Simulation summary

strained cells' levels (r2SCAN, without spin-orbit coupling) predicts that kesterite Cu₂BeSnSe₄ has an electrons' deformation potential of 4.5 eV.
strained cells' levels (r2SCAN, without spin-orbit coupling) gives CaIn₂P₂ (space group #194) an electrons' deformation potential of 3.0 eV.
strained cells' levels (r2SCAN, without spin-orbit coupling) predicts that LaHBr₂ (space group #194) has an electrons' deformation potential of 1.2 eV.
strained cells' levels (r2SCAN, without spin-orbit coupling) gives AgIn₅Se₈ (space group #111) an electrons' deformation potential of 1.8 eV.
strained cells' levels (r2SCAN, without spin-orbit coupling) gives Ba2AgScO4 (space group P4/mmm) an electrons' deformation potential of 2.0 eV.
strained cells' levels (r2SCAN, without spin-orbit coupling) gives SrBi2Te4 (space group R-3m) an electrons' deformation potential of 3.4 eV.
strained cells' levels (r2SCAN, without spin-orbit coupling) gives Lu₃Au₃Sb₄ (space group #220) an electrons' deformation potential of 1.6 eV.
strained cells' levels (r2SCAN, without spin-orbit coupling) predicts that Ag2GaBS4 (space group I-4) has an electrons' deformation potential of 6.8 eV.
strained cells' levels (r2SCAN, without spin-orbit coupling) gives LaZn₃As₃ (space group #62) an electrons' deformation potential of 1.2 eV.
strained cells' levels (r2SCAN, without spin-orbit coupling) gives ordered Mg₀.₅Cd₀.₅SiP₂ (space group #82) an electrons' deformation potential of 2.6 eV.
strained cells' levels (r2SCAN, without spin-orbit coupling) gives Ba₂CuScO₄ (space group #123) an electrons' deformation potential of 1.9 eV.
strained cells' levels (r2SCAN, without spin-orbit coupling) predicts that chalcopyrite CuGaSe2 (space group I-42d) (temperature: 300, bands: hse06, carriers: electrons, doping: 19) has an electrons' deformation potential of 6.5 eV.
strained cells' levels (r2SCAN, without spin-orbit coupling) gives BaCu₂GeSe₄ (space group #152) an electrons' deformation potential of 4.8 eV.
strained cells' levels (r2SCAN, without spin-orbit coupling) predicts that Li₂CdSnS₄ (space group #31) has an electrons' deformation potential of 2.0 eV.
strained cells' levels (r2SCAN, without spin-orbit coupling) predicts that CdAlSbTe (space group #160) has an electrons' deformation potential of 6.7 eV.
strained cells' levels (r2SCAN, without spin-orbit coupling) gives rhombohedral aluminum carbide an electrons' deformation potential of 4.2 eV.
strained cells' levels (r2SCAN, without spin-orbit coupling) gives Zn4SeS3 (space group R3m) an electrons' deformation potential of 6.5 eV.
strained cells' levels (r2SCAN, without spin-orbit coupling) gives tetraindium tritelluride (space group #58) an electrons' deformation potential of 2.9 eV.
strained cells' levels (r2SCAN, without spin-orbit coupling) predicts that Ba3W2O9 (space group R-3c) (temperature: 900, bands: hse06, carriers: electrons, doping: 19) has an electrons' deformation potential of 1.3 eV.
strained cells' levels (r2SCAN, without spin-orbit coupling) predicts that NaNiIO6 (space group P312) has an electrons' deformation potential of 2.7 eV.
strained cells' levels (r2SCAN, without spin-orbit coupling) predicts that AgCd₂AlTe₄ (space group #121) has an electrons' deformation potential of 6.0 eV.
strained cells' levels (r2SCAN, without spin-orbit coupling) gives Ga₂SiTe (space group #115) (temperature: 600, bands: hse06, carriers: electrons, doping: 19) an electrons' deformation potential of 1.6 eV.
strained cells' levels (r2SCAN, without spin-orbit coupling) gives AgZnInSe₃ (space group #8) an electrons' deformation potential of 4.7 eV.
strained cells' levels (r2SCAN, without spin-orbit coupling) predicts that Cd₃BeTe₄ (space group #215) has an electrons' deformation potential of 5.7 eV.